Calculated properties

According to hybrid DFT (HSE06), a neutral vacant Ga site (Va_Ga) (site 1 of 2) in manganese gallate in I-4 (35-atom host supercell, chemical potentials taken from the elemental phases) (remark: doubtful: it includes the strain energy of another functional's geometry) has a formation energy of 7.86 eV.
According to optB88-vdW, RbSrSb in P4/nmm has a volume of 45.9 Å³ per atom.
At the N12 level, a CaCu2Al(10-10) slab in P6_3/mmc (film 10.9 angstroms in thickness) (remark: doubtful: it includes the strain energy of another functional's geometry) shows a surface energy of 1.35 J/m².
At the DFT (PBEsol) level, CaPb2O5 in P-1 shows a formation energy of -1.48 eV per atom.
At the DFT (PBEsol) level, Pb replacing Ti (Pb_Ti) (7-fold site) in Ti5Se4 in I4/m (substitution level 1/15) shows a density of states within about 0.4 eV of the Fermi level of 0.693 states/eV per atom.
At the TM level, the (100) surface of SrNiGe3 in I4mm (8.7 Å film) (remark: doubtful: it includes the strain energy of another functional's geometry) shows a surface energy of 1.02 J/m².
According to AM05, the (010) surface of ScBiS2 in C2/c (9.1 Å film) (remark: doubtful: it includes the strain energy of another functional's geometry) has a surface energy of 0.63 J/m².
At the r2SCAN+D3(BJ)-ATM level, a 2D slab of ZrPtSSe3 in Pm (3-layer slab) (remark: doubtful) shows a hole mass (harmonic mean over directions) of 0.664 m_e.
At the DFT (PBEsol) level, a neutral Hg self-interstitial (Hg_i) in HgRhF6 in R-3 (32-atom host supercell, chemical potentials taken from the elemental phases) shows a formation energy of -0.32 eV.
According to DFT (r2SCAN), Mo replacing Zr (Mo_Zr) (next to 3 Si and 4 Zn) in Zr2ZnSi in C2 (substitution level 1/14) has a density of states within about 0.4 eV of the Fermi level of 0.568 states/eV per atom.
At the DFT (r2SCAN) level, a BaAu6Ge(10-10) slab in R-3m (film 9.8 angstroms in thickness) shows a density of states within about 0.2 eV of the Fermi level of 0.273 states/eV per atom.
According to SCAN, a neutral vacant Sn site (Va_Sn) (site 1 of 3) in ordered Sn0.25Si0.75 in Pm (periodic cell with 24 atoms) has a density of states within about 0.4 eV of the Fermi level of 0.157 states/eV per atom.
According to DD-RSH-CAM, iodine in P2/c has a calculated widest gap near the Fermi level of 1.292 eV and a calculated gap between filled and empty levels of 1.292 eV. In the lab, I2 (orthorhombic) shows a band gap of 1.3 eV (approximate value).
At the hybrid DFT (HSE06) level, Sb replacing Bi (Sb_Bi) in Sc4BiAs2 in P2_1/m (substitution level 1/4) shows a density of states within about 0.4 eV of the Fermi level of 0.437 states/eV per atom.
At the rev-vdW-DF2 level, a neutral Rh-on-Pd antisite (Rh_Pd) in RhPd2Cu5 in I4/mmm (periodic cell with 32 atoms) shows a density of states within about 0.4 eV of the Fermi level of 0.960 states/eV per atom.
According to r2SCAN+SOC, Tl2Cu2SnSe4 in Fmm2 (remark: doubtful: it includes the strain energy of another functional's geometry) has a formation energy of -0.34 eV per atom.